According to PET-OMAD-S (machine-learned potential), CN3Nb2Zr2 in P4mm has a c44 of 108.5 GPa, a Voigt-Reuss-Hill Poisson ratio ν_VRH of 0.253, a polycrystalline P-wave velocity of 7.520 km s⁻¹, a shear sound speed (polycrystalline) of 4.324 km s⁻¹ and an elastic Debye temperature θ_D of 636.6 K.